DFT results

formula	symmetry	functional	remark	result
ScAsS	P3m1, #156	DFT-r2SCAN	-	decomposition energy (negative if stable) 80 meV atom⁻¹; density of states at the Fermi energy 0.22 per eV per atom
CsGaP2	P21	DFT-r2SCAN	-	decomposition energy (negative if stable) 14 meV atom⁻¹
Cu4Zn5Al	P4/m, #83	DFT-r2SCAN	-	decomposition energy (negative if stable) 26 meV atom⁻¹; density of states at the Fermi energy 0.18 per eV per atom
ZrN	P6_3/mmc, #194	DFT-r2SCAN	-	decomposition energy (negative if stable) 59 meV atom⁻¹; density of states at the Fermi energy 0.25 per eV per atom
ScHf2Ir2PtSnBiTe	Imm2, #44	DFT-r2SCAN	-	decomposition energy (negative if stable) 52 meV atom⁻¹
CsPt10As3	Amm2, #38	DFT-r2SCAN	with spin-orbit coupling	decomposition energy (negative if stable) 31 meV atom⁻¹
ReOs2Al3Ge2	P4/mmm, #123	DFT-r2SCAN	with spin-orbit coupling	decomposition energy (negative if stable) 36 meV atom⁻¹
LaIrPt2Si	P4mm, #99	DFT-r2SCAN	-	decomposition energy (negative if stable) 51 meV atom⁻¹; density of states at the Fermi energy 0.17 per eV per atom
SrLu3GaSiO9	P2_1/c, #14	DFT-r2SCAN	-	decomposition energy (negative if stable) 37 meV atom⁻¹
ordered CdIn3SnAs0.5P4.5	C2, #5	r2SCAN+rVV10	-	decomposition energy (negative if stable) 6 meV atom⁻¹
ordered Hf0.5Ti1.5NbMo	R3m, #160	DFT-r2SCAN	-	decomposition energy (negative if stable) 36 meV atom⁻¹; density of states at the Fermi energy 1.17 per eV per atom
Ba3Be4Si4B4O21	Pmn2_1, #31	DFT-r2SCAN	-	decomposition energy (negative if stable) 22 meV atom⁻¹